DFT results

Task: estimate the GGA-PBEsol result for Ba₅Sb₂OSe [P4/mmm].
Answer: formation energy from the elements -1.64 eV/atom

Q: What does HSE06 hybrid DFT give for strontium trisulfide (SrS₃) [Aea2]?
A: The first-shell Sr bond distance (max.) is 3.501 Å.

Q: What does GGA-PBEsol give for Fe2Co2Al3Si [P4/mmm] (P4/mmm order with 17% unlike pairs)?
A: The calculated bandgap energy is 0.00 eV.

Q: What does HSE06 hybrid DFT give for SrSn₄Se₄S [Immm]?
A: The crystal density is 5.503 g/cm³, the mean nearest-neighbour (NN) spacing is 3.000 Å, the cell length a is 4.272 Å, the unit cell dimension b is 6.015 Å, the lattice parameter c is 21.38 Å and the ⟨d⟩ from the Sn site to its 6 NNs is 3.009 Å.

Q: What does DFT-LDA give for CsIBr₆ [C2/m] (remark: doubtful: it includes the strain energy of another functional's geometry)?
A: The ΔE (vs. P-1 phase) is 52.55 meV per atom.

Task: estimate the r2SCAN+rVV10 result for Cs2NaYbI6 [Fm-3m].
Answer: mean atomic volume 43.6 Å³/atom

Q: What does GGA-PBEsol give for TaZr₂C₂ [P6₃/mmc]?
A: The formation energy from the elements is -0.69 eV/atom.

Q: What does GGA-PBEsol give for Ta₂NbMo₃ [I4/mmm] (-2.25% biaxial strain in the (001) plane, other dimensions held)?
A: The average DOS within approximately ±0.4 eV of the Fermi level is 0.654 states/eV per atom, the energy relative to the unstrained structure is 32.49 meV per atom and the average in-plane stress (σxx + σyy)/2 (tensile > 0) is -14.46 GPa.

Task: estimate the GGA-PBEsol result for SiSn [F-43m] (+1.5% biaxial strain in the (111) plane).
Answer: mean atomic volume 27.6 Å³/atom

Task: estimate the PET-MAD-S 1.6+D3(BJ) (machine-learned potential) result for ordered Mg₀.₅Cd₀.₂₅Zn₀.₂₅Te [I-42m].
Answer: mean atomic volume 32.1 Å³/atom

Task: estimate the GGA-PBEsol result for MnAu3Cd [P21/m].
Answer: average DOS within approximately ±0.2 eV of the Fermi level 0.375 states/eV per atom, spin polarization near the Fermi level -23.28 % and largest on-site spin moment 3.980 Bohr magnetons

Task: estimate the SevenNet-0 (machine-learned potential) result for Zn3CdSi4As6Sb2 [P1] (remark: without LO-TO splitting).
Answer: highest optical phonon frequency at Γ 333 cm^-1

Q: What does DFT-LDA give for WFeNi6 [P4/mmm] (at 5 GPa)?
A: The average DOS within approximately ±0.2 eV of the Fermi level is 1.240 states/eV per atom, the spin polarization near the Fermi level is -45.25 % and the largest on-site spin moment is 2.776 Bohr magnetons.

Q: What does WC give for Rb3CrTe4 [I-43m] (-1% biaxial strain in the (001) plane)?
A: The average DOS within approximately ±0.2 eV of the Fermi level is 0.566 states/eV per atom, the spin polarization near the Fermi level is 98.38 % and the largest on-site spin moment is 1.887 Bohr magnetons.

Task: estimate the r2SCAN meta-GGA result for ordered HgS₀.₂₅Se₀.₅Te₀.₂₅ [R3m] (-0.75% biaxial strain in the (10-10) plane).
Answer: mean atomic volume 30.0 Å³/atom

Task: estimate the DFT-LDA result for FeCo₃Ni₂ [Cmmm] (remark: doubtful: it includes the strain energy of another functional's geometry).
Answer: formation energy from the elements 0.04 eV/atom